| crystal | space group | theory | result |
|---|---|---|---|
| SrRhZnGa | R3m | r2SCAN meta-GGA | worst-axis ρ0λ 37.6 ×10⁻¹⁶ Ω m² |
| MgPt5P | P4/mmm | r2SCAN meta-GGA | worst-axis ρ0λ 15.6 ×10⁻¹⁶ Ω m² |
| Y5Ru4Pt | P4/mmm | r2SCAN meta-GGA | worst-axis ρ0λ 13.8 ×10⁻¹⁶ Ω m² |
| La2Ni2Zn15 | R-3m | r2SCAN meta-GGA | worst-axis ρ0λ 22.1 ×10⁻¹⁶ Ω m² |
| La5Ag4Au | P4/mmm | r2SCAN meta-GGA | worst-axis ρ0λ 15.3 ×10⁻¹⁶ Ω m² |
| Hf3PtN | Cmcm | r2SCAN meta-GGA | worst-axis ρ0λ 22.5 ×10⁻¹⁶ Ω m² |
| NiCoS4 | P2/m | r²SCAN+rVV10 | worst-axis ρ0λ 33.7 ×10⁻¹⁶ Ω m² |
| Cu12GeSi3 | P4/mmm | r2SCAN meta-GGA | worst-axis ρ0λ 8.90 ×10⁻¹⁶ Ω m² |
| La2CrNi3As4 | P-4m2 | r2SCAN meta-GGA | worst-axis ρ0λ 48.1 ×10⁻¹⁶ Ω m²; spin polarisation of the current 16 % |
| MgPt4P6 | C2/c | r2SCAN meta-GGA | worst-axis ρ0λ 182 ×10⁻¹⁶ Ω m² |
| LaCo12B6 | R-3m | r2SCAN meta-GGA | worst-axis ρ0λ 18.7 ×10⁻¹⁶ Ω m²; spin polarisation of the current 55 % |
| Sc2HfRh9 | P4/mmm | r2SCAN meta-GGA | worst-axis ρ0λ 8.89 ×10⁻¹⁶ Ω m² |